First-principles data

compound	theory	result
brownmillerite-type Sr2MnGaO5	r2SCAN+U	rms displacement at 298 K (Sr, a) 0.073 Å; rms displacement at 298 K (Sr, b) 0.083 Å; rms displacement at 298 K (Sr, c) 0.082 Å; rms displacement at 298 K (Mn, a) 0.108 Å; rms displacement at 298 K (Mn, b) 0.055 Å; rms displacement at 298 K (Mn, c) 0.054 Å
alpha-Na3AlH6	DFT-r2SCAN	highest polar longitudinal frequency 1486 cm-1